Calculated properties

* Rb2Cu2VTe4 (C222): r2SCAN+rVV10 calculated band gap 0.00 eV
* CH3I (Pnma): HSE calculated band gap 4.45 eV
* YGdRb$_2$Se$_4$ (P-3m1): HSE calculated band gap 2.79 eV
* Cs2KAcCl6 (P21/c): r2SCAN+rVV10 calculated band gap 5.99 eV
* LiCr2SbO6 (R3): HSE calculated band gap 4.14 eV
* NiCoAs (Pnma): HSE calculated band gap 0.00 eV
* Eu$_3$SbN (Pm-3m): r2SCAN+rVV10 calculated band gap 0.00 eV
* IrTi$_6$Sb (Pm-3): r²SCAN calculated band gap 0.00 eV